Calculated properties

underdense amorphous InGaZnO4 of density 5.24 g/cm³, O atom (neighbours Zn at 1.90 Å (which has 4 O), In at 2.03 Å (5 O), In at 2.12 Å (3 O); 3.9 Å from the defect) at an O vacancy holding one H (charge 0; as H on metal; the missing O was bonded to 2 Ga and 1 Zn; nearest metals Ga at 1.8 Å, Ga at 1.8 Å, In at 3.0 Å, Zn at 3.1 Å and Zn at 4.0 Å) by LAK on r2SCAN geometries (remark: not checked against measurements; a learned potential made the glass; this form is never the stable one in HSE06) → contact hyperfine parameter for O-17 -57.1 MHz, oxygen-17 principal hyperfine parameter A of smallest magnitude -46.5 MHz, intermediate-magnitude principal value of the ¹⁷O hyperfine tensor -47.0 MHz, principal ¹⁷O HFCC (largest in magnitude) -77.7 MHz
bare amorphous Al2O3, one impact of a neutral 25 eV H atom, impinging along the normal, 0.1 Å from the highest Al atom, its line 0.10 Å from an Al 0.5 Å down from the top and 1.69 Å from an O at the top, 0 K slab, depth counted downward from the host's highest atom, negative above it by r2SCAN molecular dynamics (remark: one trajectory, not a mean; a learned potential made the glass) → kinetic energy of the projectile at t = 0.1 fs 25.05 eV, kinetic energy of the projectile at t = 1 fs 25.13 eV, kinetic energy of the projectile at t = 1.9 fs 25.24 eV, kinetic energy of the projectile at t = 2.9 fs 23.38 eV, kinetic energy of the projectile at t = 4.1 fs 0.57 eV, kinetic energy of the projectile at t = 4.5 fs 4.13 eV
indium gallium oxide (amorphous, 1 In per 1 Ga), O atom (neighbours Ga at 1.85 Å (which has 5 O), In at 2.19 Å (3 O), In at 2.27 Å (5 O), In at 2.33 Å (6 O); 2.75 Å from the defect) at an O vacancy holding one H (charge +1; as H on metal; the missing O was bonded to 3 In and 1 Ga; nearest metals In at 2.5 Å, In at 2.5 Å, In at 2.7 Å, Ga at 2.7 Å and In at 3.0 Å) by r2SCAN ΔSCF (remark: not checked against measurements; a learned potential made the glass; includes a lasting rearrangement of the glass; without the cell's charged background, about 0.2 eV higher per unit of positive charge) → E_B(O 1s) − ⟨E_B(O 1s, defect-free film)⟩ 0.41 eV
wurtzite Al0.75Sc0.25N with O on 6.25% of the anion sites and compensating vacancies on 2.08% of the cation sites, (0001) film at +3% biaxial strain, one quasi-random Al35Sc12N45O3 cell, lowest unconstrained path found for polarization reversal in 48 formula units by HSE06 on r2SCAN+rVV10 geometries → calculated band gap (at the transition state) 4.04 eV
diamond cubic Si (space group Fd-3m), Ga on Si's site next to a vacancy of Si, in its lowest form at each charge by HSE06 (remark: the spin is unsure) → shift of the defect formation energy on -1.5% hydrostatic volume change, q = -1, Fermi level pinned at the valence band maximum -93 meV, shift of the defect formation energy on +1.5% hydrostatic volume change, q = -1, Fermi level pinned at the valence band maximum 61 meV, strain-induced change in formation energy of the defect in charge state -1 with the Fermi level at the valence band maximum, most favourable orientation, (001) biaxial strain of +2% -125 meV, formation energy at -1% strain under [110] uniaxial stress relative to the unstrained crystal, charge state -1, energetically most favourable orientation, Fermi level at the valence band maximum -147 meV, formation energy at +1% strain under [110] uniaxial stress relative to the unstrained crystal, charge state -1, energetically most favourable orientation, Fermi level at the valence band maximum -42 meV
bare Si0.5Ge0.5(100), with buckled dimers (p(2×2)), surface Si atom (bonded to Si and Ge, and to 2 O of the adsorbate; 2.8 Å below the adsorbate-free surface's top heavy atom; one of 2 alike) beside reacted O3 (split into 3 × O (on Si)), coverage 0.82 per nm² by PBEsol ΔSCF on r2SCAN+rVV10 geometries (remark: one random arrangement of the alloy; other products may be lower) → Si 2p3/2 BE (vs. E_vac of the adsorbate-free surface, one-point calibration to experiment) 105.51 eV, Si 2p3/2 binding energy shift relative to the substrate peak 1.22 eV
ScN (space group Fm-3m), in shear on (001) along [110], other stresses relaxed by RPBE (remark: not checked against measurements; in r2SCAN an instability sets in before the peak) → engineering shear strain at peak shear stress 24.5 %
reaction AlH(CH3)2* → Al(CH3)2* + H* on Al-terminated γ-TiAl(110) precovered with 8.8 Cl per nm², in-plane cell area 1.37 nm² by optB88-vdW//rev-vdW-DF2 (remark: the same calculation in rev-vdW-DF2 missed its lab check on clean surfaces' barriers; the surface itself rearranges; the layer rearranges into a lower form than its reference; an adsorbed state may be short-lived; the layer has a lower arrangement that the search missed; counts from the reactant's rearranged layer; the top may be too high, as its layer is in a higher form than the reactant's; the search may have missed a lower arrangement of the layer; may include a further rebuilding of the surface; the layer is metastable) → activation barrier for the back reaction starting from separately adsorbed products 0.71 eV
monoclinic ZrO2 (space group P21/c), Sc on Zr's site next to Ta on Zr's site, charge +1, spin 1/2, about C1 symmetry, nucleus: O with 3 Zr at 2.06 to 2.16 Å, 2.75 Å from the atom with the most spin by r2SCAN on HSE06 geometries → electric quadrupole interaction constant eQV_zz/h of O-17 0.81 MHz, local spin population from Voronoi analysis 0.050 electrons
α-cristobalite SiO2(101) with 4.9 single silanols per nm², reaction Sn-O-H* + ZnEt2 → Sn-O-ZnEt* + C2H6 (next cycle's ligand exchange; following O-H* + SnCl4 → O-SnCl3* + HCl and then O-SnCl3* + H2O → O-SnCl2(OH)* + HCl and then O-SnCl2(OH)* + H2O → O-SnCl(OH)2* + HCl and then O-SnCl(OH)2* + H2O → O-Sn(OH)3* + HCl; the grafted Sn is bonded to one O and one OH of the surface), 1.63 nm² cell by HSE06-D3(BJ)//r2SCAN+rVV10 (remark: the starting surface has a lower form) → slab LUMO energy relative to vacuum after the reaction step (any gaseous product removed) -2.45 eV
amorphous Ga-Zn oxide (Ga:Zn = 5:1), Ga atom (bonded to 5 O; 3.99 Å from the defect) at an O vacancy holding one H (charge -1; as H on metal; the missing O was bonded to 2 Ga and 1 Zn; nearest metals Ga at 1.6 Å, Ga at 1.6 Å, Zn at 2.3 Å, Ga at 2.9 Å and Ga at 3.1 Å) by r²SCAN (remark: not checked against measurements; a learned potential made the glass; metals trap two of the electrons; without the cell's charged background, about 0.2 eV higher per unit of positive charge; with the core hole its sign may differ) → initial-state Ga 1s core-level shift (CLS) from the mean Ga binding energy in the defect-free film -0.25 eV, Ga 1s BE shift (initial state only, same atom, defective minus pristine) -0.26 eV
Al7BN8 (space group Cm), Sc on Al's site, an ordered alloy, on the 4b site with 4 N neighbours at a mean 1.90 Å by HSE06 (remark: less sure for a partly filled d or f shell; the host's gap may be too narrow) → transition level (2+/0) above E_v 0.69 eV, transition level (2+/0) below E_c 4.36 eV, acceptor level (0/-) above E_v 4.43 eV, acceptor level (0/-) below E_c 0.61 eV
h-BN (space group P6_3/mmc, No. 194), N_B-B_N pair, at the measured lattice, charge -1, spin 1/2, about C1 symmetry, nucleus: B with 3 N at 1.44 to 1.48 Å, 4.03 Å from the atom with the most spin by r2SCAN on HSE06 geometries (remark: this charge is never the stable one; in a test radical the isotropic part was over 25% off the all-electron value) → isotropic ¹¹B hyperfine coupling constant 9.21 MHz, dipolar hyperfine coupling T of ¹¹B (A∥ = a_iso + 2T) 3.84 MHz
an extra Rh atom in amorphous GeSe, charge +2, Fermi level at mid-gap, mean over cells' lowest sites by DD-PBE0 on r2SCAN geometries (remark: not checked against measurements; a learned potential made the glass) → solution energy (atomic Rh reference) -5.56 eV
h-BN-like Zn0.67Mg0.33O with 8.33% Ga and 4.17% compensating vacancies on the cation sublattice, constrained to be planar, unstressed, disorder represented by a single Zn26Mg16Ga4O48 quasirandom cell by HSE06 on r2SCAN+rVV10 geometries (remark: not checked against measurements) → energy above the wurtzite phase 28.0 meV per formula unit
rutile (O2Ti), point defect Mo_Ti, total magnetization (μB): 2 for q = 0, 3 for q = -1, metastable minimum for q = 0 by HSE06 (remark: the carrier changes its orbital on the way; depends on the cell's size; the host also self-traps holes; from an extrapolated curve; such barriers missed their lab check, and real ones can be far lower) → hole capture barrier E_b (classical, CCD, initial charge state q = -1) 1.46 eV
hexagonal CSi (space group P6_3mc, No. 186), cleavage fracture on (10-14) planes, 4H structure, cleavage across a 0.16 Å interplanar gap, exposing silicon on one face and carbon on the other by r²SCAN (remark: not checked against measurements) → ideal cleavage strength (rigid separation) 74.7 GPa, opening displacement at peak traction 0.68 Å
Al2SbAs (space group P-4m2), interstitial Ta, an ordered alloy by DD-RSH-CAM → shortest Ta–Al bond length, q = +2 2.78 Å, shortest Ta–Al bond length, q = +1 2.70 Å, shortest Ta–Al bond length, q = 0 2.69 Å
tetragonal rutile O2Sn, point defect Ni_Sn, charge -2, spin 1, about D2h symmetry, nucleus: Ni with 6 O at 2.08 to 2.09 Å, part of the defect and with the most spin by HSE06 (remark: transition-metal guests' couplings missed their lab check; much of the isotropic part may be the PAW potential's error; the orbital term is left out, and may be large) → A_iso(⁶¹Ni) 73.3 MHz
sinoite (N2OSi2), point defect Bi_Si, charge 0, spin 1/2, about C1 symmetry, nucleus: N with 2 Si at 1.68 Å and 1 Bi at 2.11 Å, 3.95 Å from the atom with the most spin by DD-PBE0 on HSE06 geometries → ¹⁴N isotropic hyperfine coupling constant 45.1 MHz, nitrogen-14 anisotropic hyperfine parameter (A∥ − a)/2 12.8 MHz, ¹⁴N nuclear quadrupole coupling constant -2.59 MHz, local spin population from Voronoi analysis 0.233 electrons
baddeleyite-type HfO2, point defect Lu_Hf, charge 0, spin 1/2, about C1 symmetry, nucleus: O with 3 Hf at 2.04 to 2.20 Å, 2.69 Å from the atom with the most spin by HSE06 (remark: a lower, rearranged state exists) → oxygen-17 hyperfine interaction tensor eigenvalue closest to zero -0.48 MHz, intermediate-magnitude principal value of the ¹⁷O hyperfine tensor -0.97 MHz, ¹⁷O A-tensor eigenvalue of largest magnitude -33.5 MHz, core spin-polarisation contribution to A_iso(¹⁷O) 9.19 MHz
aqueous cleavage of the Si-O bond of Si(OH)2-O in the ring Si(OH)2O(SiH2O)3 (a cluster model of SiO2) by H2F3⁻, plus 3 explicit H2O, etchant conc. 1 M, proceeding associatively by ωB97M-V/SMD//B3LYP-D4 (remark: this method missed its lab check) → reactant complex (RC) electronic energy relative to infinitely separated reactants -54.3 kJ/mol, electronic energy of the first transition structure (Si–F formation accompanied by H transfer) measured from the reactants at infinite separation -41.0 kJ/mol, electronic energy of the adduct intermediate relative to the separated reactants -46.0 kJ/mol, ΔE(TS2, Si–O cleavage + H transfer) vs. separated reactants -38.8 kJ/mol, electronic energy of the post-reaction complex with respect to the separated reactants -68.8 kJ/mol
NiCl2 on Si-terminated NiSi2(111) with 15.6 preadsorbed Si atoms per nm², in-plane cell area 1.15 nm² by r2SCAN+rVV10//rev-vdW-DF2 (remark: the same calculation in rev-vdW-DF2 missed its lab check on clean surfaces; an adsorbed state may be short-lived; it may split as it lands) → adsorption energy E_ads (negative = bound) -2.91 eV, ΔΔE_ads vs. clean surface (positive = weaker binding) -0.14 eV
reaction Cu(hfac)(vtms)* → Cu(vtms)* + hfac* on Al-terminated θ-CuAl2(001) precovered with 1.6 hfac per nm², 1.83 nm² cell, hfac: hexafluoroacetylacetonate, vtms: vinyltrimethylsilane, SiC5H12 by harmonic transition-state theory on rev-vdW-DF2 (remark: this method missed its lab check on clean surfaces' barriers; the layer rearranges into a higher form than its reference, and a lower one may exist; may be too fast, as any rise to the separated fragments isn't counted) → log10 of the reactive sticking probability at 300 °C, assuming no blocking by the layer 0.0
gaseous WF5(OEt), name: ethoxopentafluorotungsten by binary-encounter-Bethe (BEB) theory on G0W0 levels//ωB97X-D3(BJ) (remark: not checked against measurements) → σ_ion (total, electron impact, 200 eV) 14.8 Å², σ_ion (total, electron impact, 500 eV) 9.54 Å², σ_ion (total, electron impact, 1000 eV) 6.01 Å²
cyclo[C(CH(CH3)2)CHCHC(CH3)(O)CHCH]* + O* → cyclo[C(C(CH3)2)CHCHC(CH3)(O)CHCH]* + OH* on Ru(10-11) by harmonic transition-state theory on optB88-vdW//rev-vdW-DF2 (remark: the same calculation in rev-vdW-DF2 missed its lab check on barriers; a lower path, on which other bonds change too, may exist; only an estimate, as no saddle converged) → log10 of the forward reaction rate per site in s⁻¹ at unit coverages and 200 °C -2.5, log10 of the forward reaction rate per site in s⁻¹ at unit coverages and 300 °C 0.2, log10 of the forward reaction rate per site in s⁻¹ at unit coverages and 400 °C 2.1, log10 k_b (s⁻¹ per site, unit coverages) at 300 °C 2.0
H2O* → OH* + H* on Ir(111) precovered with 7.8 CO/nm², in-plane cell area 1.03 nm² by harmonic transition-state theory on RPBE//rev-vdW-DF2 (remark: the layer rearranges into a higher form than its reference, and a lower one may exist) → log10 k_b (s⁻¹ per site, unit coverages) at 300 °C 9.0, log10 of the reactive sticking probability at 300 °C, assuming no blocking by the layer -14.7
SiCl3I* → SiCl2I* + Cl* on the Si-terminated Mo5Si3(110) surface by harmonic transition-state theory on rev-vdW-DF2 (remark: this method missed its lab check on barriers; DFT didn't follow the whole path) → log10 of the rate constant of the forward reaction in s⁻¹ at 200 °C 10.8, log10 of the rate constant of the forward reaction in s⁻¹ at 300 °C 11.1, log10 of the rate constant of the forward reaction in s⁻¹ at 400 °C 11.4, log10 k_b (s⁻¹ per site, unit coverages) at 300 °C -2.0, log10 γ at 300 °C, γ = reaction probability per gas-surface collision -0.4
cubic RuSi (space group Pm-3m, No. 221), vacancy-mediated rhodium diffusion, on the Si sublattice, in a pair with one Si vacancy by r²SCAN (remark: not checked against measurements) → solute–vacancy binding enthalpy at 0 K (positive when the pair is bound) -0.04 eV
stibnite S3Sb2 (space group Pnma, No. 62), point defect Ga_Sb, Wyckoff 4c, CN = 5 (S), d_avg = 2.70 Å by HSE06 (remark: a further charge may be stable; a charge may not be stable) → most positive stable charge 0.00 e
bixbyite In2O3 (space group Ia-3), Al on In's site next to Zr on In's site, charge +1, on the In site with 6 O at 2.18 Å and the In site with 6 O at 2.13 to 2.23 Å by r²SCAN (remark: such values missed their lab check) → O 1s binding energy shift from the defect-free crystal in the initial-state approximation, for one atom 3.0 Å from the defect centre (lower value of 2 site types at this distance) 0.09 eV, initial-state O 1s core-level binding energy shift relative to the pristine crystal for an atom 3.0 Å from the defect center (higher value of 2 inequivalent site types at that distance) 0.39 eV, ΔE_B(O 1s) w.r.t. perfect bulk (initial-state approx., 1 atom, 3.6 Å from defect center) 0.42 eV, initial-state O 1s core-level binding-energy shift relative to the perfect crystal, averaged over 2 atoms 3.7 Å from the defect center 0.45 eV, ΔE_B(O 1s) w.r.t. perfect bulk (initial-state approx., 1 atom, 3.8 Å from defect center) 0.03 eV, ΔE_B(O 1s) w.r.t. perfect bulk (initial-state approx., 1 atom, 3.9 Å from defect center) 0.35 eV
parallel WSi2N4 bilayer with the top layer sliding from AbBcBbA BcCaCcB to AbBcBbA CaAbAaC stacking, in-plane lattice strained -2% along both axes, site letters run upward, cations lowercase and anions uppercase by r2SCAN+rVV10 (remark: not checked against measurements) → max. interlayer shear stress 480 MPa, monolayer C11^2D 676.5 N/m, monolayer C12^2D 209.9 N/m